Calculated properties

Hf2Ti2VN5 [Imm2, no. 44] by vdW-DF-cx (remark: doubtful) => largest spin moment on one atom 0.366 μB
CoPdNi (100) surface [I4mm, no. 107], 6.6 Å thick film by DFT (PBE) => magnetic moment 1.0 μB per atom
lonsdaleite silicon, neutral point defect H_i, 36-site supercell, all Δμ = 0 relative to the elemental phases by optB86b-vdW (remark: doubtful: it includes the strain energy of another functional's geometry) => formation energy 1.6 eV
ordered In0.75Ga0.25Se [Pm, no. 6] by PBE+D3(BJ) => electron effective mass 0.07 electron masses
RuCuAl4 [I422], Zn substituting for Cu, 1 in 4 by DFT-LDA => density of states within about 0.4 eV of the Fermi level 0.488 states/eV per atom
ZnO [Imm2], N substituting for O, under -4.5% of biaxial strain in the (110) plane, 6.25% N by DFT (PBEsol) => lattice constant a 3.078 Å, lattice constant b 3.366 Å, lattice constant c 4.353 Å, mean distance from the doped site to its 4 nearest neighbours 1.902 Å, change in volume per atom -0.107 %
TiN [P-6m2], (11-20) surface, 10.1 Å film by DFT (PBEsol) (remark: doubtful) => largest spin moment on one atom 0.159 μB
Al2SeS [R3m] by HSE06@PBE => calculated widest gap near the Fermi level 1.986 eV, calculated gap between filled and empty levels 1.986 eV
Zr4Co7Si6 [Im-3m, no. 229] by DFT (PBEsol) => bulk modulus 196 GPa
K6BiSbS8 [Cm, no. 8] by PBE+D3 (remark: doubtful) => formation energy -0.9 eV per atom
Ge2SiC (11-20) surface [P3m1, no. 156], 5.4 Å thick film by PBE+D3(BJ) => density of states within about 0.2 eV of the Fermi level 0.597 states/eV per atom
HfO2 (hafnium oxide) [C2/m, no. 12], (100) slab, 12.6 Å thick film by r2SCAN meta-GGA => surface energy 1.9 J/m²
L12 Pt3Zn [Pm-3m], (111) surface, 4.5 Å film by r2SCAN+rVV10 => density of states within about 0.2 eV of the Fermi level 0.915 states/eV per atom
alpha-NaHg, point defect Cd_Na (14-fold site), with 12.5% cadmium by DFT (PBE) => lattice constant a 7.171 Å, lattice constant b 10.87 Å, lattice constant c 5.326 Å, mean distance from the doped site to its 14 nearest neighbours 3.436 Å, change in volume per atom -2.292 %
InI (indium(I) iodide) [Cmcm, no. 63], (100) slab, 9.5 Å thick film by PBE0@PBE => calculated band gap 2.9 eV
Ga5AlN3As3 [Pm, no. 6] by DFT (PBEsol) => density 5.472 g/cm³, mean distance to the nearest neighbour 2.113 Å, lattice constant a 6.213 Å, lattice constant b 3.561 Å, lattice constant c 8.810 Å, β of the conventional cell 90.41 °